formula; symmetry; functional; remark; result
Bi2Ga2CaO7; R32; PBEsol+D3(BJ); -; average electron effective mass 0.91 m_e
AlNi2Cu3; P6/mmm; r²SCAN+rVV10; -; formation energy from the elements 0.03 eV atom⁻¹
SnTiO4; I41/amd; PBEsol+DMFT; -; "largest long-lived d-shell local moment in the paramagnetic state 0.044 μB; largest instantaneous d-electron local moment 1.216 μB"
SnAl2ZnN4; Pm; DFT (r2SCAN); without LO-TO splitting; ω_max(Γ) 746 cm-1